Simulation summary

Compound & Space group & Case & Theory & Remark & Result \\
\hline
Ba$_2$SiS$_4$ & Ama2, no. 40 & with the lattice vectors of Sr$_2$SiS$_4$ & r2SCAN & - & mean nearest-neighbour (NN) spacing 2.338 Å; mean distance between the Ba site and its first-shell neighbors 3.087 Å \\
NbVRu$_3$Pb$_2$ & R3m, no. 160 & with the lattice vectors of NbVRu$_3$Ge$_2$ & r2SCAN & - & mean nearest-neighbour (NN) spacing 2.544 Å; mean distance between the Pb site and its first-shell neighbors 2.797 Å \\
Ga3In4As4Sb3 & R3m & +2% biaxial strain in the (0001) plane, other dimensions held & r2SCAN & - & mean nearest-neighbour (NN) spacing 2.595 Å; minimum first-shell distance around In 2.665 Å; largest In–ligand distance in the first coordination shell 2.861 Å \\
Co4CO & Fdd2 & on the lattice of Co4CN & PBEsol & - & mean nearest-neighbour (NN) spacing 1.849 Å; ⟨d$_{NN}$⟩ (O site, 6-fold coordination) 1.898 Å \\
ordered Hg$_{0.5}$Zn$_{0.5}$Se$_{0.5}$Te$_{0.5}$ & Pmm2, no. 25 & with the lattice vectors of CdZnSeTe & PBEsol & - & mean nearest-neighbour (NN) spacing 2.555 Å; ⟨d$_{NN}$⟩ (Hg site, 4-fold coordination) 2.715 Å \\
CdZn$_2$SeTe$_2$ & P3m1, no. 156 & uniaxial strain ∥ [11$\bar{2}$0]: +1.5%, transverse dimensions constant & HSE06 & - & mean nearest-neighbour (NN) spacing 2.636 Å; minimum first-shell distance around Se 2.594 Å; largest Se–ligand distance in the first coordination shell 2.657 Å \\
InGaSc5Sb7 & R3m & on the lattice of InGaAl5Sb7 & r2SCAN & - & mean nearest-neighbour (NN) spacing 2.679 Å; ⟨d$_{NN}$⟩ (Sc site, 4-fold coordination) 2.709 Å \\
ordered Mg$_{0.5}$Zn$_{0.5}$TeO$_4$ & P2, no. 3 & with the lattice vectors of MgZnW$_2$O$_8$ & PBEsol & - & mean nearest-neighbour (NN) spacing 1.923 Å; ⟨d$_{NN}$⟩ (Te site, 6-fold coordination) 1.958 Å \\
Y$_2$Ni$_3$ & Cmce, no. 64 & with the lattice vectors of Sc$_2$Ni$_3$ & r2SCAN & - & mean nearest-neighbour (NN) spacing 2.452 Å; ⟨d$_{NN}$⟩ (Y site, 15-fold coordination) 2.959 Å \\
MoNi$_4$ & R$\bar{3}$m, no. 166 & with the lattice vectors of MoPd$_4$ & r2SCAN & - & mean nearest-neighbour (NN) spacing 2.714 Å; ⟨d$_{NN}$⟩ (Ni site, 12-fold coordination) 2.763 Å \\
PtIrNi & P3m1, no. 156 & with the lattice vectors of PtCoNi & r2SCAN & - & mean nearest-neighbour (NN) spacing 2.514 Å; ⟨d$_{NN}$⟩ (Ir site, 12-fold coordination) 2.589 Å \\
CdAlF$_5$ & Immm, no. 71 & with the lattice vectors of CuAlF$_5$ & r2SCAN & - & mean nearest-neighbour (NN) spacing 1.755 Å; ⟨d$_{NN}$⟩ (Cd site, 2-fold coordination) 1.978 Å \\
WPdNi$_2$Ge$_2$ & P4mm, no. 99 & sheared by +2.25% between the [110] and [001] axes & r2SCAN & - & mean nearest-neighbour (NN) spacing 2.417 Å; minimum first-shell distance around Ni 2.365 Å; largest Ni–ligand distance in the first coordination shell 2.882 Å \\
Ru$_3$PtPdNi$_7$ & Pmmm, no. 47 & with the lattice vectors of Fe$_3$PtPdNi$_7$ & PBEsol & - & mean nearest-neighbour (NN) spacing 2.470 Å; ⟨d$_{NN}$⟩ (Ru site, 12-fold coordination) 2.534 Å \\
ordered Ta$_{0.625}$Nb$_{0.375}$ & P4/mmm, no. 123 & under biaxial strain of +1.5% in the (001) plane, other dimensions fixed & r2SCAN & - & mean nearest-neighbour (NN) spacing 2.886 Å; minimum first-shell distance around Nb 2.885 Å; largest Nb–ligand distance in the first coordination shell 2.893 Å \\
Ti$_3$Rh$_6$SnPb$_2$ & Immm, no. 71 & with the lattice vectors of Ti$_3$Rh$_6$SnGe$_2$ & r2SCAN & - & mean nearest-neighbour (NN) spacing 2.674 Å; ⟨d$_{NN}$⟩ (Pb site, 12-fold coordination) 2.760 Å \\
MoPtGa & Cmmm, no. 65 & uniaxial strain ∥ [100]: +2%, transverse dimensions constant & r2SCAN & - & mean nearest-neighbour (NN) spacing 2.618 Å; minimum first-shell distance around Mo 2.529 Å; largest Mo–ligand distance in the first coordination shell 2.943 Å \\
Sc$_2$Ni$_2$Ge$_3$ & Cmcm, no. 63 & under biaxial strain of -1.5% in the (001) plane, other dimensions fixed & r2SCAN & - & mean nearest-neighbour (NN) spacing 2.455 Å; minimum first-shell distance around Ni 2.317 Å; largest Ni–ligand distance in the first coordination shell 2.859 Å \\
Sr$_2$BiPO$_6$ & Cmc2$_1$, no. 36 & with the lattice vectors of Ca$_2$BiPO$_6$ & HSE06 & - & mean nearest-neighbour (NN) spacing 1.882 Å; ⟨d$_{NN}$⟩ (Sr site, 7-fold coordination) 2.506 Å \\
CuBS2 & I-42d & +1.6% biaxial strain in the (100) plane, other dimensions held & HSE06 & - & mean nearest-neighbour (NN) spacing 2.045 Å; minimum first-shell distance around S 1.953 Å; largest S–ligand distance in the first coordination shell 1.959 Å \\
Ti4InN2S & P-6m2 & +2.4% biaxial strain in the (11-20) plane, other dimensions held & r2SCAN & - & mean nearest-neighbour (NN) spacing 2.283 Å; minimum first-shell distance around Ti 2.094 Å; largest Ti–ligand distance in the first coordination shell 2.171 Å \\
Fe$_5$Co$_2$Pt$_2$Ni & P4mm, no. 99 & under biaxial strain of +2.4% in the (100) plane, other dimensions fixed & PBEsol & - & mean nearest-neighbour (NN) spacing 2.535 Å; minimum first-shell distance around Ni 2.507 Å; largest Ni–ligand distance in the first coordination shell 2.747 Å \\
Ta4RhFe3 & P4/mmm & +0.75% shear strain between [100] and [001] & PBEsol & - & mean nearest-neighbour (NN) spacing 2.632 Å; minimum first-shell distance around Fe 2.616 Å; largest Fe–ligand distance in the first coordination shell 2.693 Å \\
Fe$_3$Ni & P2/m, no. 10 & uniaxial strain ∥ [100]: +2%, transverse dimensions constant & PBEsol & - & mean nearest-neighbour (NN) spacing 2.421 Å; minimum first-shell distance around Ni 2.433 Å; largest Ni–ligand distance in the first coordination shell 2.471 Å \\
V3Ti2Se7Te3 & P3m1 & on the lattice of Hf3Ti2Se7Te3 & r2SCAN+rVV10 & - & mean nearest-neighbour (NN) spacing 2.606 Å; ⟨d$_{NN}$⟩ (V site, 6-fold coordination) 2.628 Å \\
MnMoPtNi & Pmmm & on the lattice of VMoPtNi & r2SCAN & doubtful & mean nearest-neighbour (NN) spacing 2.612 Å; ⟨d$_{NN}$⟩ (Mn site, 12-fold coordination) 2.675 Å \\
CrNi$_2$S$_4$ & P$\bar{1}$, no. 2 & with the lattice vectors of CrV$_2$S$_4$ & PBEsol & - & mean nearest-neighbour (NN) spacing 2.273 Å; ⟨d$_{NN}$⟩ (Ni site, 9-fold coordination) 2.534 Å \\
Hf$_2$ZrGe$_2$ & P4/mbm, no. 127 & with the lattice vectors of Hf$_2$VGe$_2$ & r2SCAN & - & mean nearest-neighbour (NN) spacing 2.569 Å; ⟨d$_{NN}$⟩ (Zr site, 4-fold coordination) 2.643 Å \\
RhAgP$_2$O$_8$ & C2/m, no. 12 & under biaxial strain of +3% in the (001) plane, other dimensions fixed & r2SCAN & - & mean nearest-neighbour (NN) spacing 1.622 Å; minimum first-shell distance around O 1.504 Å; largest O–ligand distance in the first coordination shell 1.574 Å \\
hexagonal GeSb$_4$Te$_7$ & P$\bar{3}$m1, no. 164 & sheared by +6.75% between the [11$\bar{2}$0] and [1$\bar{1}$00] axes & r2SCAN+rVV10 & - & mean nearest-neighbour (NN) spacing 2.973 Å; minimum first-shell distance around Sb 2.958 Å; largest Sb–ligand distance in the first coordination shell 3.191 Å \\
ScRhIn$_5$ & P4/mmm, no. 123 & uniaxial strain ∥ [100]: +1%, transverse dimensions constant & r2SCAN & - & mean nearest-neighbour (NN) spacing 2.856 Å; minimum first-shell distance around In 2.735 Å; largest In–ligand distance in the first coordination shell 3.252 Å \\
Ba$_2$PdS & R$\bar{3}$m, no. 166 & with the lattice vectors of Ba$_2$PdSe & HSE06 & - & mean nearest-neighbour (NN) spacing 3.281 Å; ⟨d$_{NN}$⟩ (S site, 6-fold coordination) 3.261 Å \\